compound, system, method, remark, result
outward H diffusion at Rh(111), "surface coverage of 10.6 H atoms per nm², 6 per supercell, most weakly adsorbed atom going from its most favorable site no deeper than 2.15 Å to its most favorable surface site, the rest left on the surface", RPBE on rescaled rev-vdW-DF2 geometries, not checked against measurements, ZPE-uncorrected overall barrier 0.11 eV
α-cristobalite SiO₂(101) with 4.9 single Si-OH groups per nm², "etch step (*NH)(*O)2SiF + HF(g) + HF(g) → (*O)2SiF2···*NH2 + HF(g) (HF adding across the Si-N back bond, with a second HF as the proton's relay; NH in place of one of the site's O neighbours), 1.63 nm^2 surface supercell", HSE06-D3(BJ)//r2SCAN+rVV10, r2SCAN+rVV10 missed its lab check on barriers; a better way to the gas may need less, "effective activation energy Ea,eff (largest uphill climb from any state to a later one, desorption included) 0.76 eV"